[BEEF-vdW] Pt5Ag4 [I4/mmm] (remark: doubtful: it includes the strain energy of another functional's geometry): enthalpy of formation = 0.04 eV/atom
[r2SCAN+SOC] Ti2GaC [R-3m], neutral antisite Ti on the Ga sublattice (Ti_{Ga}), 28-atom cell, from the pure elements (remark: doubtful: it includes the strain energy of another functional's geometry): formation energy E_f = 1.60 eV
[r2SCAN meta-GGA] Cu3AsS4 [Pmn21], N on the S site (N_{S}) (site 2 of 3), 1 in 16: substitution energy = 1.90 eV
[r2SCAN meta-GGA] Ge2Si(100) slab [Cmc21], 11.8 Å film, hydrogen-capped: conduction band minimum below the vacuum level = 3.31 eV
[rev-vdW-DF2] AlB2-type ZrB2 [P6/mmm], V substituting for Zr, 1 in 8: electronic DOS in a window of about ±0.4 eV centered on the Fermi energy = 0.181 states/eV per atom
[r2SCAN meta-GGA] CaMg2Cu2, slab cut parallel to the (010) plane, about 9 Å thick (on the ordered crystal's own axes), with In for the outermost Mg (remark: doubtful): electronic DOS in a window of about ±0.2 eV centered on the Fermi energy = 0.668 states/eV per atom
[TM] ordered Ga1.25Al0.75NP [R3m], neutral O interstitial defect (O_{i}), 48-atom cell, from the pure elements (remark: doubtful: it includes the strain energy of another functional's geometry): formation energy E_f = -2.31 eV
[r2SCAN meta-GGA] MnRh3Ga2(11-20) slab [P-3m1], 8.5 Å film: calculated band gap Eg = 0.00 eV
[DFT (PBEsol)] Ga3Al2N2As3(11-20) slab [R3m], 7.3 Å film: surface energy σ = 0.23 J/m^2
[HSE06 hybrid DFT] Ru4PdSi5 [P4/mmm] (remark: doubtful: it includes the strain energy of another functional's geometry): enthalpy of formation = -0.71 eV/atom
[DFT (PBEsol)] KRbAl2As2O [P-1] (remark: doubtful): electron effective mass = 0.21 m_0
[r2SCAN+D3(BJ)] GaS [C2/m], two-dimensional crystal, 2 layers: conduction band minimum below the vacuum level = 3.47 eV